Simulation summary

r²SCAN predicts that an AlPO4·2H2O(001) slab (space group #14) (a half-occupied layer of H termination above O) has a displacement of surface hydrogen atoms away from the middle of the slab of -0.08 angstrom.

r²SCAN gives a hexagonal barium hydride(10-10) slab (a half-occupied layer of H termination above BaH) a displacement of surface hydrogen atoms away from the middle of the slab of -0.53 angstrom.